Computed values

Task: estimate the SevenNet-0 (machine-learned potential) result for intermetallic Pt3Ni3Mg2 (Pmmm).
Answer: lowest optical phonon at the zone centre (negative if imaginary) 64.97 cm⁻¹

Q: What does hybrid DFT (HSE06) give for intermetallic Y2NiZn (P4/mmm)?
A: The lowest optical phonon at the zone centre (negative if imaginary) is 90.20 cm⁻¹.